formula & system & theory & remark & molecular adsorption energy (negative if bound) [eV] \\
\hline
amorphous SiO2 with 4.1 OH per nm² & tetrakis(tert-butoxo)hafnium adsorbed on a full inhibitor layer of trimethoxy(propyl)silane (bound by Si(nPr)(OMe)3 + H* → SiC5H13O2* + CH4O; 2.8 per nm²), 1.45 nm² cell & ωB97M-V//r2SCAN+rVV10 & not checked against measurements; one patch of a glass that a learned potential made; the slab has a lower form & -1.02 \\